First-principles data

| Compound | Space group | System | Theory | Remark | Binding energy Eb (positive values indicate an attractive interaction) [eV] |
|---|---|---|---|---|---|
| ruthenium (Ru) | No. 194 | Cl-N complex (off-center substitutional Cl at the Ru site, interstitial N), supercell of 96 sites, d(Cl–N) = 3.52 Å, no host neighbors in common, CN(Cl–Ru) = 3, CN(N–Ru) = 6 | RPBE on rescaled r²SCAN geometries | not checked against measurements; may include binding to the vacancy beside Cl; the interaction reaches far, so further shells and periodic images may matter | 0.275 |